Calculated properties

Task: estimate the the study of a defect (r2SCAN+rVV10, against HSE06's band edges) result for interstitial H in Cu2BeSnSe4 (space group I-4).
Answer: defect formation energy (DFE) with EF at the center of the band gap, under defect-favoring growth conditions 1.72 eV

Task: estimate the the study of a defect (r2SCAN+rVV10, against HSE06's band edges) result for interstitial H (H_{i}) in BCuS2 (space group #33).
Answer: defect formation energy (DFE) with EF at the center of the band gap, under defect-favoring growth conditions 1.53 eV and H⁺ interstitial formation energy at the valence band edge 1.06 eV

Q: What does the study of a defect (r2SCAN, against HSE06's band edges) give for a N substitutional on O (NO) in zirconium silicate (ZrSiO4) (space group #141)?
A: The defect formation energy (DFE) with EF at the center of the band gap, under defect-favoring growth conditions is 1.67 eV.

Q: What does the study of a defect (r2SCAN, against HSE06's band edges) give for interstitial Au (Au_{i}) in BaBeO2 (space group #64)?
A: The defect formation energy (DFE) with EF at the center of the band gap, under defect-favoring growth conditions is 5.63 eV and the interstitial incorporation energy of gold from its elemental phase, with the Fermi level at the centre of the band gap is 5.63 eV.

Q: What does the study of a defect (r2SCAN+rVV10, against HSE06's band edges, with one trapped carrier's self-interaction removed) give for a B substitutional on C (BC) in CS6SiTl4 (space group #2)?
A: The defect formation energy (DFE) with EF at the center of the band gap, under defect-favoring growth conditions is -0.51 eV.

Q: What does the study of a defect (r2SCAN, against HSE06's band edges, with one trapped carrier's self-interaction removed) give for a Rb substitutional on Sr (RbSr) in ordered SrTe0.5Se0.5 (space group #166)?
A: The defect formation energy (DFE) with EF at the center of the band gap, under defect-favoring growth conditions is 0.29 eV.

Task: estimate the the study of a defect (r2SCAN, against HSE06's band edges) result for N on O's site in SrPbAlTaO6 (space group F-43m).
Answer: defect formation energy (DFE) with EF at the center of the band gap, under defect-favoring growth conditions 2.69 eV

Q: What does the study of a defect (r2SCAN+rVV10, against HSE06's band edges) give for C on N's site in beta-HfNBr (space group R-3m)?
A: The defect formation energy (DFE) with EF at the center of the band gap, under defect-favoring growth conditions is 1.59 eV.

Task: estimate the the study of a defect (r2SCAN, against HSE06's band edges) result for a P substitutional on S (PS) in Cs2S2Te2Zn3 (space group #46).
Answer: defect formation energy (DFE) with EF at the center of the band gap, under defect-favoring growth conditions 0.44 eV

Q: What does the study of a defect (r2SCAN, against HSE06's band edges) give for Fe on Ga's site in Ca2Ga2O5 (space group Ima2)?
A: The defect formation energy (DFE) with EF at the center of the band gap, under defect-favoring growth conditions is 0.06 eV.

Task: estimate the the study of a defect (r2SCAN, against HSE06's band edges, with one trapped carrier's self-interaction removed) result for interstitial H (H_{i}) in magnesium sesquicarbide (Mg2C3) (space group #12).
Answer: defect formation energy (DFE) with EF at the center of the band gap, under defect-favoring growth conditions 1.69 eV

Task: estimate the the study of a defect (r2SCAN+rVV10, against HSE06's band edges) result for Sb on Te's site in Ag2CdSiTe3Se (space group Cm).
Answer: defect formation energy (DFE) with EF at the center of the band gap, under defect-favoring growth conditions 1.56 eV